Calculations on Ca1 H6 Zr1 [Pm-3] with r2SCAN meta-GGA yield a formation energy from the elements of -0.38 eV per atom.

Calculations on Si1 Te1 Zr1 [P4/nmm] with optB86b-vdW yield a formation energy from the elements of -0.84 eV per atom.

With r²SCAN+rVV10, we obtain for Au2 Cd5 Ti2 [I4/mmm] a formation energy from the elements of -0.20 eV per atom.

Calculations on Ag1 Pd2 Pt1 [Cmmm] with r2SCAN meta-GGA yield a formation energy from the elements of -0.07 eV per atom.

Calculations on P3 Te1 Zr4 [P-6m2] with DFT (PBEsol) yield a formation energy from the elements of -1.39 eV per atom.

Calculations on Al1 K4 Na1 S4 [I222] with HSE06 hybrid DFT yield a formation energy from the elements of -1.33 eV per atom.

With r²SCAN+rVV10, we obtain for Hf3TiN2Cl4 [Pm] a formation energy from the elements of -1.91 eV per atom.

With DFT (PBEsol), we obtain for Ba1 Cd2 Mg3 [P6/mmm] a formation energy from the elements of -0.20 eV per atom.

With r2SCAN meta-GGA, we obtain for Ge1 Li2 S3 [Cmc21] a formation energy from the elements of -1.00 eV per atom.

With r²SCAN+rVV10, we obtain for Li8 Si3 Zn5 [R3m] a formation energy from the elements of -0.24 eV per atom.

Calculations on H1 N1 Sc2 [R-3m] with r2SCAN meta-GGA yield a formation energy from the elements of -1.26 eV per atom.

Calculations on BaMgBi2 [P21/m] with r²SCAN+rVV10 yield a formation energy from the elements of -0.82 eV per atom.

Calculations on Sc1 Se1 [P63/mmc] with r²SCAN+rVV10 yield a formation energy from the elements of -1.76 eV per atom.

Calculations on Ag2Al [Pnma] with r2SCAN meta-GGA yield a formation energy from the elements of -0.05 eV per atom.

Calculations on La2Pt [Pnma] with r2SCAN meta-GGA yield a formation energy from the elements of -0.90 eV per atom.

Calculations on As1 Tl1 [R-3m] with DFT (PBE) yield a formation energy from the elements of 0.02 eV per atom.

Calculations on cristobalite-like GeSe2 [I-42d] with r²SCAN+D4 yield a formation energy from the elements of -0.31 eV per atom. When GeSe2 (phase not stated) is measured, the formation enthalpy is -93.2 kJ/mol (298.15 K).

Calculations on AlTaO4 [P3121] with r²SCAN+rVV10 yield a formation energy from the elements of -3.06 eV per atom.

Calculations on Li8TeO6 [R-3] with r2SCAN meta-GGA yield a formation energy from the elements of -1.79 eV per atom.

Calculations on Hf(CN2)2 [C2/m] with r2SCAN meta-GGA yield a formation energy from the elements of -0.54 eV per atom.

With r2SCAN meta-GGA, we obtain for In3 Li2 [P4/mmm] a formation energy from the elements of -0.28 eV per atom.

Calculations on Al1 Ir2 Zn1 [P4/mmm] with r2SCAN meta-GGA yield a formation energy from the elements of -0.66 eV per atom.

Calculations on Li5 O24 Ta7 Zn4 [R3] with r2SCAN meta-GGA yield a formation energy from the elements of -2.68 eV per atom.

With r²SCAN+rVV10, we obtain for Br1 Nb1 O2 [P21/m] a formation energy from the elements of -2.37 eV per atom.

Calculations on Ag1 Cs2 Rb3 Sb2 [R3m] with r²SCAN+rVV10 yield a formation energy from the elements of -0.53 eV per atom.

With r²SCAN+rVV10, we obtain for Bi2 Li1 Sb1 [P4/mmm] a formation energy from the elements of -0.13 eV per atom.

Calculations on Cs1 H6 Ir1 Sr1 [F-43m] with r2SCAN meta-GGA yield a formation energy from the elements of -0.53 eV per atom.

Calculations on Ac1 Sb1 Se1 Te3 [P4mm] with r²SCAN+rVV10 yield a formation energy from the elements of -0.97 eV per atom.

With r2SCAN meta-GGA, we obtain for Co1 Fe3 La1 P12 [R-3] a formation energy from the elements of -0.62 eV per atom.

Calculations on LaSBr [P-62m] with r2SCAN meta-GGA yield a formation energy from the elements of -2.34 eV per atom.

Calculations on Cd2 In1 S4 Y1 [P-3m1] with HSE06 hybrid DFT yield a formation energy from the elements of -1.14 eV per atom.

With r2SCAN meta-GGA, we obtain for Be2 Ru1 Si1 [I4/mmm] a formation energy from the elements of -0.27 eV per atom.